GAM predicts that Co1 In1 Ru1 Sc1 (F-43m) (remark: without LO-TO splitting) has a highest Γ-point phonon frequency of 239 cm^-1.
GFN1-xTB (tight binding) gives InAl2PAs2 (I-4m2) a polycrystalline shear modulus in the Voigt-Reuss-Hill approximation of 17.25 GPa, a Young's modulus (Voigt–Reuss–Hill average) of 47.54 GPa, a stiffness matrix element C11 of 100.6 GPa, a stiffness matrix element C12 of 40.74 GPa, a stiffness matrix element C13 of 55.03 GPa and a stiffness matrix element C33 of 80.47 GPa.